Simulation summary

low-cristobalite SiO₂(101) with 4.9 single silanol groups per square nanometre, reaction O-WF5* + BH3 → O-WHF4* + BH2F (ligand swap with a co-reactant; following O-H* + WF6 → O-WF5* + HF; the grafted W is bonded to one O of the surface), 1.63 nm² cell by HSE06-D3(BJ)//r²SCAN+rVV10 (remark: not checked against measurements; a higher saddle may lie on the way; a lower path may exist) -> activation barrier (from the adsorbed state) 0.92 eV, transition-state energy (relative to the separated reactants) -0.04 eV, reverse barrier (from an intermediate) 0.47 eV, overall barrier (largest rise from any state to a later one, desorption included) 1.05 eV